Computed values

DFT-r2SCAN run on Y5ScSe3S3 (Cm, no. 8) finished: mean Sc–neighbor distance (6 nearest neighbors) = 2.790 Å, mean Y–neighbor distance (6 nearest neighbors) = 2.822 Å
DFT-PBEsol run on lithium silver gallium sulfide LiAgGa2S4 (I-42m, no. 121) finished: bulk elastic modulus = 59 GPa